Simulation summary

compound; space group; system; theory; theoretical smallest valence-to-conduction band gap at the same k-point [eV]
ZrSiC2; P3m1; +1.5% biaxial strain in the (0001) plane, other dimensions held; HSE06@PBE; 1.080